## orthorhombic CoGaGe2 (Cmcm)
r²SCAN results
interband ε2 (0.5 eV): 28
interband ε2 (0.75 eV): 27
interband ε2 (1 eV): 30
interband ε2 (1.25 eV): 35
interband ε2 (1.5 eV): 37
interband ε2 (2 eV): 29

## triclinic K3Ag2HP4O14 (P-1)
r²SCAN results
electron density of states mass: 11 m_e
effective density of conduction states at 300 K: 9.5e+20 per cm³
distance to the next conduction band of its spin: 0.00 eV
hole mass: 3.7 m_e
hole density of states mass: 12 m_e
effective density of valence states at 300 K: 1e+21 per cm³

## orthorhombic Y2Ge (Cmcm)
r²SCAN results
states at the Fermi level: 0.27 per eV per atom

## C12H16FNO4 (P-1)
r²SCAN+rVV10 results
electrons per atom (filled shells, C 2p): 2.7
band centre from the valence band top (filled shells, C 2p): -5.44 eV
electrons per atom (filled shells, H 1s): 0.7
band centre from the valence band top (filled shells, H 1s): -5.93 eV
electrons per atom (filled shells, O 2p): 4.5
band centre from the valence band top (filled shells, O 2p): -3.57 eV

## cubic TaVMoFe (F-43m)
r²SCAN results
formation energy: 0.0 eV per atom

## tetragonal ScPd12Bi3 (P4/mmm)
r²SCAN results
volume: 17 Å³ per atom

## YFe4Si (Cmmm)
r²SCAN results
log moment slope with log volume: 0.80
hydrostatic bulk modulus: 127 GPa

## tetragonal RhPdPt2 (P4/mmm)
r²SCAN results
interband ε2 (3 eV): 13
interband ε2 (5 eV): 4.3